YSc$_{2}$AlN$_{4}$ (P2/m, No. 10) (uniaxially strained by -1.5% along [010]) was studied in GGA-PBEsol, where its calculated min. direct gap equals 0.168 eV.
Sr2ZrSnO6 (P4/mmm) (at 9 GPa) was studied in PBE0@PBE, where its calculated min. direct gap equals 5.731 eV.
YSc3Ga2N6 (P3m1) was studied in r²SCAN, where its calculated min. direct gap equals 1.262 eV.
cubic double perovskite barium magnesium tungstate (-4.5% strain along the [001] axis, no transverse cell relaxation) was studied in PBE0@PBE, where its calculated min. direct gap equals 5.427 eV.